Simulation summary

InSb-I, Li_In defect by DD-RSH-CAM + a hydrogenic model with r2SCAN's band mass (remark: an unsure finite-size correction; spin-orbit coupling matters here, and is left out; this method missed its lab check) => (-1/0) acceptor level above the valence band 0.02 eV, (-1/0) acceptor level below the conduction band 0.42 eV, (-2/-1) double acceptor level above the valence band 0.07 eV, (-2/-1) double acceptor level below the conduction band 0.37 eV
one Ne atom on free-standing graphene with a trivacancy, in its physisorption well by RPBE-D3(0) on r2SCAN+rVV10 geometries => total spin moment Ms 1 Bohr magnetons